First-principles data

La2Ni2Ge2C in C2/m | r²SCAN | shear modulus μ 36.3 GPa | Young's modulus (Y) 94.9 GPa | lateral contraction ratio ν 0.31 | ρ 7.02 g/cm³ | B 73.1 GPa | universal anisotropy index A^U 2.2
KVS3 in P21/m | r2SCAN+rVV10 | solar absorptance α_s (opaque) 71 % | fraction of daylight transmitted by a 10-nm-thick film 48 % | hyperbolic window width 0.00 eV | mean imaginary part of the interband dielectric function from 800 to 2500 nm 5.1
Nb4SnB3 in P63/mmc | r²SCAN | intensity reflection coefficient at 450 nm 50 % | intensity reflection coefficient at 550 nm 51 % | intensity reflection coefficient at 633 nm 50 % | intensity reflection coefficient at 650 nm 49 %
SrCPH6I3 in Pm | r²SCAN | 2p-projected electron count per C site in the occupied bands 3.6 | 3p-projected electron count per P site in the occupied bands 2.9 | 1s-projected electron count per H site in the occupied bands 0.7 | centroid of the occupied H 1s PDOS (E_VBM = 0) -6.15 eV | 5p-projected electron count per I site in the occupied bands 5.8 | centroid of the occupied I 5p PDOS (E_VBM = 0) -0.93 eV
ScVB3 (scandium vanadium boride) in Cmcm, no. 63 | r²SCAN | elastic constant C44 212 GPa | elastic constant C55 236 GPa | elastic constant C66 187 GPa
Ba3LaSb2O9 in P-3m1 | r²SCAN | fraction of daylight transmitted by a 10-nm-thick film 88 % | hyperbolic window width 0.81 eV | mean imaginary part of the interband dielectric function from 800 to 2500 nm 0.00
PdAg intermetallic in P-6m2, no. 187 | r²SCAN | intensity reflection coefficient at 450 nm 54 % | intensity reflection coefficient at 550 nm 52 % | intensity reflection coefficient at 633 nm 58 % | intensity reflection coefficient at 650 nm 58 %
Sr6Y2Ga4O15 (strontium yttrium gallium oxide) in C2, no. 5 | r2SCAN + spin-orbit coupling | hole-band spin splitting 0.00 meV | spin splitting of the conduction band 0.00 meV
KBa2IrO4 (potassium barium iridium oxide) in I4/mmm, no. 139 | r²SCAN | m_n* parallel to the (001) plane 7.0 m_0 | effective electron mass in the c direction 28 m_0
C8H5ClN2O2 in P2_1/c, no. 14 | r2SCAN+rVV10 shifted to the HSE06 gap | photon energy hν at the 1 per micron onset of direct absorption 3.02 eV | theoretical energy difference ΔE (absorption onset minus band gap) 0.02 eV | photon energy hν at the 10 per micron onset of direct absorption 3.07 eV | direct optical absorption coefficient α at λ = 589 nm 0.00 per μm | η_max of an ideal 0.5 μm thick solar cell (direct transitions only) 3.8 %
MnIn2O4 in Fd-3m | r2SCAN+U | effective mass of electrons 0.26 m_0
SrPu2O8 in C2/m | r²SCAN | formation enthalpy -2.47 eV/atom
Fe5Ni4Cu intermetallic in P-1, no. 2 | r²SCAN | N_3d(E_F) of Fe in states/(eV·Fe atom) 0.66 | N_3d(E_F) of Ni in states/(eV·Ni atom) 0.48 | N_3d(E_F) of Cu in states/(eV·Cu atom) 0.17
InAl3(BO3)4 in R32, no. 155 | r²SCAN | elastic constant C11 469 GPa | elastic constant C12 178 GPa | elastic constant C13 93.6 GPa | elastic constant C33 290 GPa | elastic constant C44 77.0 GPa | elastic constant C14 19.0 GPa
Ba2SiP2 in P21/c | r2SCAN+rVV10 | elastic constant C44 22.6 GPa | elastic constant C55 24.9 GPa | elastic constant C66 31.1 GPa | elastic constant C15 9.0 GPa | elastic constant C25 -8.1 GPa | elastic constant C35 8.9 GPa
InOsO4 in P21/c | HSE06 | theoretical minimum vertical gap between the valence and conduction bands 1.73 eV
Ag5InSn intermetallic in P4/mmm, no. 123 | r²SCAN | small-sphere absorption in water over the 400–700 nm range 23 μm²/μm³ | small-sphere absorption in water over the 700–1350 nm range 2.0 μm²/μm³
LaYMg6 intermetallic in P-6m2, no. 187 | r²SCAN | N_5d(E_F) of La in states/(eV·La atom) 2.31 | N_4f(E_F) of La in states/(eV·La atom) 0.079 | N_4d(E_F) of Y in states/(eV·Y atom) 2.00
Ba2La2CoTe2O12 in R-3, no. 148 | r2SCAN+U shifted to the HSE06 gap | real part of the refractive index at 589 nm with the electric field perpendicular to c 2.06 | refractive index at 589 nm for light polarized along c 2.01
BaAgAuSe2 in Cmme | r2SCAN+rVV10 | electron effective mass along the b axis 0.19 m_0 | effective electron mass in the c direction 0.49 m_0 | m_e* along a 0.79 m_0
Ce2RhIr3Si4 (cerium rhodium iridium silicide) in P-4m2, no. 115 | HSE06 | theoretical E_gap 0.00 eV
Tl2Co3F8 in C2/m | r2SCAN+U+rVV10 | in-plane conduction-band effective mass 0.92 m_0 | density of states effective mass for electrons 2.2 m_0 | effective density of states in the conduction band at 300 K 8e+19 per cm³ | separation between the lowest conduction band and the next one of the same spin 0.03 eV | energy separation to the opposite-spin conduction band minimum 0.15 eV | effective mass of a hole (m*_h) 3.6 m_0
La6Pt5Au intermetallic in C2/m, no. 12 | r²SCAN | ε_2^inter(0.5 eV) 8.0 | ε_2^inter(0.75 eV) 4.6 | ε_2^inter(1 eV) 11 | ε_2^inter(1.25 eV) 25 | ε_2^inter(1.5 eV) 36 | ε_2^inter(2 eV) 16
LiV4OF11 in P1, no. 1 | r2SCAN+U | molecular-field ordering temperature 306 K | Weiss temperature θ_W 190 K | bandwidth of spin-wave excitations 164 meV
LaMgGaGe2 (lanthanum magnesium gallium germanide) in P3m1, no. 156 | r²SCAN | ε_2^inter(3 eV) 19 | ε_2^inter(5 eV) 7.8
RbFeS2 in C2/c | r2SCAN+rVV10 shifted to the HSE06 gap | theoretical energy difference ΔE (absorption onset minus band gap) 0.19 eV | photon energy hν at the 10 per micron onset of direct absorption 3.03 eV | direct optical absorption coefficient α at λ = 589 nm 0.00 per μm | η_max of an ideal 0.5 μm thick solar cell (direct transitions only) 8.2 %
Ta4CrMn3 intermetallic in P4/mmm, no. 123 | r²SCAN | formation enthalpy -0.08 eV/atom
Ag2ZnGa8 intermetallic in C2/m, no. 12 | r²SCAN | intensity reflection coefficient at 450 nm 76 % | intensity reflection coefficient at 550 nm 73 % | intensity reflection coefficient at 633 nm 73 % | intensity reflection coefficient at 650 nm 73 %
TaAs in I41md | r²SCAN | average volume of tantalum atoms by Bader partitioning 15.1 Å³ | average volume of arsenic atoms by Bader partitioning 19.6 Å³
LiScPtIn in F-43m | r²SCAN | ε_2^inter(0.5 eV) 19 | ε_2^inter(0.75 eV) 5.7 | ε_2^inter(1 eV) 3.1 | ε_2^inter(1.25 eV) 2.2 | ε_2^inter(1.5 eV) 1.1 | ε_2^inter(2 eV) 9.3
AgBi3O4Cl2 in Amm2 | r²SCAN | band gap E_g neglecting spin-orbit coupling (r2SCAN) 2.16 eV
La4SnTe2S in Imma, no. 74 | r2SCAN+rVV10 | N_5d(E_F) of La in states/(eV·La atom) 0.64 | N_4f(E_F) of La in states/(eV·La atom) 0.12 | N_5s(E_F) of Sn in states/(eV·Sn atom) 0.002 | N_5p(E_F) of Sn in states/(eV·Sn atom) 0.17 | N_5s(E_F) of Te in states/(eV·Te atom) 0.003 | N_5p(E_F) of Te in states/(eV·Te atom) 0.072